{"compound": "RbSrCO3F", "space_group": "P-6m2, no. 187", "system": "+1% (10-10) biaxial strain", "method": "DFT (PBEsol)", "energy relative to the unstrained structure [meV atom⁻¹]": 0.957, "direction-averaged in-plane stress σ_ip (positive for tension) [GPa]": 0.914}
{"compound": "Cs2Al2P2S", "space_group": "C2/m, no. 12", "system": "ε_biax = +2% in the (001) plane, all other strains zero", "method": "r2SCAN meta-GGA", "energy relative to the unstrained structure [meV atom⁻¹]": 6.149, "direction-averaged in-plane stress σ_ip (positive for tension) [GPa]": 1.679}
{"compound": "CdZn2S3", "space_group": "I-4m2", "system": "+2.25% biaxial strain in the (001) plane, other dimensions held", "method": "PET-OMAD-S (machine-learned potential)", "energy relative to the unstrained structure [meV atom⁻¹]": 9.395, "direction-averaged in-plane stress σ_ip (positive for tension) [GPa]": 3.047}
{"compound": "BaMgPH", "space_group": "P63mc", "system": "-3% biaxial strain in the (0001) plane, other dimensions held", "method": "r2SCAN meta-GGA", "energy relative to the unstrained structure [meV atom⁻¹]": 16.69, "direction-averaged in-plane stress σ_ip (positive for tension) [GPa]": -4.111}
{"compound": "GaPbIO6", "space_group": "P312", "system": "+1% biaxial strain in the (0001) plane", "method": "MACE-MPA-0 (machine-learned potential)", "energy relative to the unstrained structure [meV atom⁻¹]": 2.081, "direction-averaged in-plane stress σ_ip (positive for tension) [GPa]": 2.265}
{"compound": "ScGa2AlN4", "space_group": "P-4m2, no. 115", "system": "-3% (110) biaxial strain", "method": "optB88-vdW", "energy relative to the unstrained structure [meV atom⁻¹]": 15.35, "direction-averaged in-plane stress σ_ip (positive for tension) [GPa]": -6.967}
{"compound": "In4GaPAs4", "space_group": "Imm2, no. 44", "system": "uniaxially strained by -2.4% along [010]", "method": "DFT (PBEsol)", "energy relative to the unstrained structure [meV atom⁻¹]": 3.892, "axial stress under uniaxial loading (tensile positive) [GPa]": -1.998}
{"compound": "cubic cadmium sulfide", "space_group": "F-43m, no. 216", "system": "uniaxially strained by +2% along [110]", "method": "DFT (PBEsol)", "energy relative to the unstrained structure [meV atom⁻¹]": 1.504, "axial stress under uniaxial loading (tensile positive) [GPa]": 0.982}
{"compound": "SrAg6F8", "space_group": "R-3, no. 148", "system": "uniaxially strained by -1.5% along [1-100]", "method": "DFT (PBEsol)", "energy relative to the unstrained structure [meV atom⁻¹]": 0.149, "axial stress under uniaxial loading (tensile positive) [GPa]": -0.211}
{"compound": "CaPbHf2O6", "space_group": "Imm2, no. 44", "system": "+1% (100) biaxial strain", "method": "DFT (PBEsol)", "energy relative to the unstrained structure [meV atom⁻¹]": 2.666, "direction-averaged in-plane stress σ_ip (positive for tension) [GPa]": 3.177}
{"compound": "HfZr4S3Se7", "space_group": "P3m1, no. 156", "system": "uniaxially strained by +3% along [11-20]", "method": "r²SCAN+rVV10", "energy relative to the unstrained structure [meV atom⁻¹]": 7.784, "axial stress under uniaxial loading (tensile positive) [GPa]": 3.297}
{"compound": "Y2Se3", "space_group": "C2/m", "system": "+3% biaxial strain in the (001) plane, other dimensions held", "method": "r2SCAN meta-GGA", "energy relative to the unstrained structure [meV atom⁻¹]": 16.94, "direction-averaged in-plane stress σ_ip (positive for tension) [GPa]": 2.919}